Simulation summary

Compound	Symmetry	System	Functional	Remark	Result
tetragonal polymorph of HfO2 (P42/nmc) with silicon replacing 6.25% of the host cations	-	epitaxially strained to the (111) plane of the polar phase at -3% biaxial strain, in its own lowest-energy orientation, single Hf30Si2O64 SQS	LDA	not checked against measurements; the tetragonal cell is distorted, and is tetragonal only on average	calculated band gap (counting any defect levels) 4.43 eV
wurtzite GaN with B on 16.7% of the cation sites	-	(0001) film at +1% biaxial strain, one quasi-random Ga40B8N48 cell, lowest unconstrained path found for polarization reversal in 48 formula units	HSE06 on r2SCAN+rVV10 geometries	-	calculated band gap (at the transition state) 3.52 eV
tetragonal Hf0.5Zr0.5O2:Al,W (P42/nmc, 6.25% Al and 3.12% W relative to all cations)	-	fully relaxed Zr15Hf14Al2WO64 supercell, one special quasi-random structure	r2SCAN	not checked against measurements; the tetragonal cell is distorted, and is tetragonal only on average	calculated band gap (counting any defect levels) 3.42 eV
Ge-substituted rutile TiO2 (1 Ge_Ti per 8-f.u. cell)	-	(001) epitaxial film at a biaxial misfit strain of 0%, C2/m phase	HSE06 on r2SCAN+rVV10 geometries	not checked against measurements	calculated band gap 3.46 eV
zinc blende GaN with Sr on 8.33% of the cation sites and Zr on 8.33% of the cation sites	-	stress-free, one quasi-random Ga40Sr4Zr4N48 cell	HSE06 on r2SCAN+rVV10 geometries	this method missed its lab check	calculated band gap (counting any defect levels) 2.54 eV
Hf0.5Zr0.5O2 (Pca2₁)	-	(011) layer biaxially strained by 0%, one Hf16Zr16O64 quasirandom cell, no configurational averaging	HSE06 on r2SCAN+rVV10 geometries	not checked against measurements	calculated band gap 5.72 eV
HfI4 (hafnium tetraiodide)	C2/c	-	RPBE//rev-vdW-DF2	has imaginary modes; on a k-mesh that can miss the band edges	calculated band gap 2.15 eV
tetragonal HfO2:Al,Nb (P42/nmc, 3.12% Al and 3.12% Nb relative to all cations)	-	fully relaxed Hf30AlNbO64 supercell, one special quasi-random structure	r2SCAN+rVV10	not checked against measurements	calculated band gap (counting any defect levels) 3.81 eV
tetragonal (P42/nmc) ZrO2 with Ti on 6.25% of the cation sites	-	clamped to the polar phase's (001) plane at -2% biaxial strain, in its own lowest orientation, one quasi-random Zr30Ti2O64 cell	HSE06 on r2SCAN+rVV10 geometries	not checked against measurements	calculated band gap (counting any defect levels) 5.18 eV
180° ferroelectric domain wall lying in the (21-30) plane of wurtzite SiC	-	IDB* wall with one kink per 2.5 unit cells, moving by kink propagation	HSE06 on r2SCAN+rVV10 geometries	not checked against measurements; small changes of the gap are unreliable	calculated band gap (of a single domain, on the supercell's k-mesh) 3.21 eV; calculated band gap (with the walls, on the supercell's k-mesh) 3.28 eV; valence band edge relative to a single domain's 0.01 eV; conduction band edge relative to a single domain's 0.08 eV
polar orthorhombic (Pca21) Hf0.5Zr0.5O2 with Gd on 6.25% of the cation sites and compensating vacancies on 1.56% of the O sites	-	(111) film at +1% biaxial strain, one quasi-random Hf15Zr15Gd2O63 cell, uniform polarization reversal through the tetragonal structure	HSE06 on r2SCAN+rVV10 geometries	the tetragonal structure is distorted; 4f levels left out	calculated band gap (at the transition state) 5.21 eV
anatase TiO2 co-doped with 1 N and 1 F on O sites per 16 formula units	-	stress-free Pmm2 phase, lowest-energy configuration sampled	HSE06 on r2SCAN+rVV10 geometries	not checked against measurements	calculated band gap 3.19 eV
rutile-type TiO2 with 1 substitutional Al on the Ti sublattice and 1 interstitial H per 8-formula-unit cell	-	(110) epilayer commensurately strained on RuO2, most stable atomic arrangement identified, sp. gr. P1	DD-PBE0 on r2SCAN+rVV10 geometries	not checked against measurements	calculated band gap 3.52 eV
AlN (wurtzite), O content 6.25% of anion sites, compensating cation vacancies 2.08% of cation sites	-	no external stress, supercell composition Al47N45O3	PBEsol	the same calculation in HSE06 missed its lab check	calculated band gap (counting any defect levels) 3.19 eV
5-layer stack of MoS2 in AbA BcB CaC AcA BaB stacking	-	site letters run upward through the stack, cations lowercase and anions uppercase	LDA	not checked against measurements	calculated band gap 0.80 eV
180° ferroelectric domain wall lying in the (21-30) plane of wurtzite InN	-	IDB*, kink density 1 per 2.5 cells, wall displacement via kink migration, εxx = εyy = +4% with z along the polar axis	r2SCAN+rVV10	not checked against measurements; one structure has almost no gap; small changes of the gap are unreliable	calculated band gap (of a single domain, on the supercell's k-mesh) 0.10 eV; calculated band gap (with the walls, on the supercell's k-mesh) 0.03 eV; valence band edge relative to a single domain's 0.04 eV; conduction band edge relative to a single domain's -0.03 eV
layered hexagonal (held flat) AlN with Y on 25% of the cation sites	-	stress-free, one quasi-random Al36Y12N48 cell	r2SCAN	the same calculation in HSE06 missed its lab check	calculated band gap (counting any defect levels) 2.09 eV
Ca-doped wurtzite ZnO with Ca on 8.33% of cation sites	-	fully relaxed Zn44Ca4O48 supercell, one special quasi-random structure	HSE06 on r2SCAN+rVV10 geometries	this method missed its lab check	calculated band gap (counting any defect levels) 2.79 eV
HfO2 with the monoclinic P21/c structure, Ba acceptors on 6.25% of the cation sublattice, O-site vacancies (3.12%) providing charge compensation	-	epitaxially strained to the (001) plane of the polar phase at +2% biaxial strain, in its own lowest-energy orientation, single Hf30Ba2O62 SQS	LDA	not checked against measurements	calculated band gap (counting any defect levels) 3.56 eV
3-layer stack of GaSe in AbbA BccB AbbA stacking	-	site letters run upward through the stack, cations lowercase and anions uppercase	rev-vdW-DF2	not checked against measurements	calculated band gap 1.14 eV
layered hexagonal phase of GaN containing strontium at 12.5% and titanium at 12.5% of the cation sites, constrained to stay flat	-	fully relaxed Ga36Sr6Ti6N48 supercell, one special quasi-random structure	HSE06 on r2SCAN+rVV10 geometries	this method missed its lab check	calculated band gap (counting any defect levels) 2.25 eV
strontium- and hafnium-codoped wurtzite GaN, with 12.5% and 12.5% of cation sites occupied, respectively	-	fully relaxed Ga36Sr6Hf6N48 supercell, one special quasi-random structure	HSE06	this method missed its lab check	calculated band gap (counting any defect levels) 1.97 eV
polar orthorhombic (Pca21) ZrO2 with Y on 6.25% of the cation sites and compensating vacancies on 1.56% of the O sites	-	(001) film at -3% biaxial strain, one quasi-random Zr30Y2O63 cell, uniform polarization reversal through the tetragonal structure	HSE06 on r2SCAN+rVV10 geometries	-	calculated band gap (at the transition state) 5.09 eV
P42/nmc-phase ZrO2 whose cation sites are 6.25% Ga and whose O sites are 1.56% vacant, the vacancies compensating the dopant	-	epitaxially strained to the (111) plane of the polar phase at +1% biaxial strain, in its own lowest-energy orientation, single Zr30Ga2O63 SQS	HSE06 on r2SCAN+rVV10 geometries	not checked against measurements	calculated band gap (counting any defect levels) 5.51 eV